DFT results

scheelite-type AgTcO$_4$ (I4$_1$/a) / AMSET (on r2SCAN's bands) / electron drift mobility in the photodiode 7.1 cm2/V·s / hole mobility in the photodiode 0.8 cm2/V·s
In$_4$Te$_3$ (Pnnm) / AMSET (on r2SCAN's bands) / electron drift mobility in the photodiode 296.4 cm2/V·s / hole mobility in the photodiode 204.7 cm2/V·s
Ba$_4$In$_2$Te$_2$Se$_5$ (P4/mbm) / AMSET (on r2SCAN's bands) / electron drift mobility in the photodiode 2.3 cm2/V·s / hole mobility in the photodiode 5.8 cm2/V·s
AgCu$_2$NbSe$_4$ (P$\bar{4}$2m) / AMSET (on r2SCAN's bands) / electron drift mobility in the photodiode 81.5 cm2/V·s / hole mobility in the photodiode 164.2 cm2/V·s
Mg$_2$As$_2$O$_7$ (C2) / AMSET (on r2SCAN's bands) / electron drift mobility in the photodiode 31.0 cm2/V·s / hole mobility in the photodiode 1.9 cm2/V·s
Nb3SBr4Cl3 (P3m1) / AMSET (on r2SCAN's bands) / electron drift mobility in the photodiode 3.1 cm2/V·s / hole mobility in the photodiode 1.3 cm2/V·s
MgCd3Se4 (P-43m) / AMSET (on HSE06's bands) / electron drift mobility in the photodiode 265.7 cm2/V·s / hole mobility in the photodiode 19.2 cm2/V·s
CdIn$_2$GeN$_4$ (I$\bar{4}$2m), wavelength: 850, thickness: 600, diameter: 5, bias: 1.2, gap: HSE06, bands: hse06, shift: 0.15 / AMSET (on HSE06's bands) (remark: with an input set by hand) / electron drift mobility in the photodiode 1818.5 cm2/V·s / hole mobility in the photodiode 70.5 cm2/V·s
sanbornite (BaSi$_2$O$_5$) / AMSET (on r2SCAN's bands) / electron drift mobility in the photodiode 17.9 cm2/V·s / hole mobility in the photodiode 0.6 cm2/V·s
PbGeS$_3$ (P2$_1$/c) / AMSET (on r2SCAN's bands) / electron drift mobility in the photodiode 6.7 cm2/V·s / hole mobility in the photodiode 10.2 cm2/V·s
Ag$_2$CdGeTe$_4$ (I$\bar{4}$) / AMSET (on HSE06's bands) / electron drift mobility in the photodiode 1709.3 cm2/V·s / hole mobility in the photodiode 123.9 cm2/V·s
Ba$_2$Sr$_5$B$_4$S$_{13}$ (C2/c) / AMSET (on r2SCAN's bands) / electron drift mobility in the photodiode 1.5 cm2/V·s / hole mobility in the photodiode 0.3 cm2/V·s
MgHgTe$_2$ (I$\bar{4}$2d), wavelength: 355, thickness: 2000, diameter: 80, bias: 5, gap: HSE06, bands: hse06 / AMSET (on HSE06's bands) / electron drift mobility in the photodiode 240.2 cm2/V·s / hole mobility in the photodiode 22.4 cm2/V·s
BaGe4O9 (P321), wavelength: 193, thickness: 2000, diameter: 50, bias: 3, gap: HSE06, bands: semilocal, electron mobility: 66 / a device simulation on DFT inputs (remark: with an input set by hand) / electron drift mobility in the photodiode 66.0 cm2/V·s
Zn$_2$Al$_2$S$_5$ (P2$_1$) / AMSET (on r2SCAN's bands) / electron drift mobility in the photodiode 160.5 cm2/V·s / hole mobility in the photodiode 12.0 cm2/V·s
orthorhombic ZnGeN2 (Pna21), wavelength: 355, thickness: 2000, diameter: 50, bias: 3, gap: HSE06, bands: semilocal, electron mobility: 390 / a device simulation on DFT inputs (remark: with an input set by hand) / electron drift mobility in the photodiode 390.0 cm2/V·s